compound  method  result
a Σ27(115) grain boundary in Cu, second form, with S in hole 3  r2SCAN (our DFT code, relaxing)  ΔE_seg per defect -0.492 eV; grain boundary formation energy 0.333 J m⁻²; excess free volume 1.14 Å; RA 0.6862 fΩ m²
Σ = 3 (112) molybdenum grain boundary decorated with oxygen at both interstitial void 2 and the compressed substitutional site in a cell enlarged 2-fold  LDA (Quantum ESPRESSO, on a learned potential's structure)  ΔE_seg per defect -1.54 eV; grain boundary formation energy -1.40 J m⁻²
a Σ9(114) grain boundary in Ir, second form, with its tight atom taken out  PET-MAD (a learned potential)  ΔE_seg per defect -0.627 eV; grain boundary formation energy 1.90 J m⁻²; excess free volume 0.473 Å
a Σ9(221) grain boundary in Cu with C in hole 1 and C for its roomy atom and S for its tight atom  LDA (Quantum ESPRESSO, on a learned potential's structure)  ΔE_seg per defect -1.07 eV; grain boundary formation energy -1.83 J m⁻²
Σ5(310) grain boundary in molybdenum with carbon atoms occupying interstices 1 and 3  r2SCAN meta-GGA  ΔE_seg per defect -1.48 eV; grain boundary formation energy -1.17 J m⁻²; excess free volume 0.778 Å; RA 1.555 fΩ m²
Σ3(111) grain boundary in Mo with C in hole 1 and S in hole 3 and its roomy atom taken out  PET-MAD (a learned potential)  ΔE_seg per defect -1.71 eV; grain boundary formation energy -0.514 J m⁻²; excess free volume 1.10 Å
Σ19(116) grain boundary in Cu, second form, with C in hole 3 and C for its roomy atom and its tight atom taken out  PET-MAD (a learned potential, grain ang: 16, relaxed ang: 12)  ΔE_seg per defect -1.09 eV; grain boundary formation energy -0.0407 J m⁻²; excess free volume 0.628 Å
(11-22) grain boundary in Ru with a vacancy at the expanded site  PET-MAD (a learned potential)  ΔE_seg per defect 0.204 eV; grain boundary formation energy 2.20 J m⁻²; excess free volume 0.564 Å
Σ5 (100) twist grain boundary in Mo with a vacancy at the loose site  PET-MAD (a learned potential)  ΔE_seg per defect -0.407 eV; grain boundary formation energy 2.82 J m⁻²; excess free volume 0.306 Å
(10-14) ruthenium grain boundary decorated with C interstitials in voids 1 and 2 and a substitutional O atom on the compressed lattice site  PET-MAD (a learned potential)  ΔE_seg per defect -1.11 eV; grain boundary formation energy -0.366 J m⁻²; excess free volume 0.793 Å
a Σ11(113) grain boundary in Rh with B for its tight atom  PET-MAD (a learned potential, grain ang: 18, relaxed ang: 12)  ΔE_seg per defect -0.398 eV; grain boundary formation energy -0.106 J m⁻²; excess free volume 0.671 Å
a (11-21) grain boundary in Ru with O for its roomy atom and O for its tight atom  PET-MAD (a learned potential)  ΔE_seg per defect -0.88 eV; grain boundary formation energy -0.662 J m⁻²; excess free volume 1.01 Å